DFT results

According to r²SCAN + spin-orbit coupling, electrons in orthorhombic Ag2HgSiS4 (space group Pmn21, no. 31) has a thermopower at 300 K for a doping level of 1e+18 cm⁻³ of -295 μV/K, a thermopower at 300 K for a doping level of 1e+19 cm⁻³ of -123 μV/K and a thermopower at 300 K for a doping level of 1e+20 cm⁻³ of -35 μV/K.
At the r²SCAN + spin-orbit coupling level, holes in triclinic ZnAl2SeS3 (space group P1, no. 1) shows a thermopower at 300 K for a doping level of 1e+18 cm⁻³ of 625 μV/K, a thermopower at 300 K for a doping level of 1e+19 cm⁻³ of 428 μV/K, a thermopower at 300 K for a doping level of 1e+20 cm⁻³ of 244 μV/K and a thermopower at 300 K for a doping level of 1e+21 cm⁻³ of 110 μV/K.
According to HSE06 + spin-orbit coupling, holes in Sr4RhTaO8 (space group Cmmm) has a thermopower at 300 K for a doping level of 1e+18 cm⁻³ of 688 μV/K, a thermopower at 300 K for a doping level of 1e+19 cm⁻³ of 490 μV/K, a thermopower at 300 K for a doping level of 1e+20 cm⁻³ of 292 μV/K and a thermopower at 300 K for a doping level of 1e+21 cm⁻³ of 106 μV/K.
At the r²SCAN + spin-orbit coupling level, electrons in triclinic C6H3CsN2O6 (space group P-1, no. 2) shows a thermopower at 300 K for a doping level of 1e+18 cm⁻³ of -674 μV/K, a thermopower at 300 K for a doping level of 1e+19 cm⁻³ of -475 μV/K, a thermopower at 300 K for a doping level of 1e+20 cm⁻³ of -279 μV/K and a thermopower at 300 K for a doping level of 1e+21 cm⁻³ of -93 μV/K.